DFT results

| compound | space group | method | effective mass of electrons [m0] |
|---|---|---|---|
| C7H11N3O2S | P-1 | r²SCAN+rVV10 | 12.00 |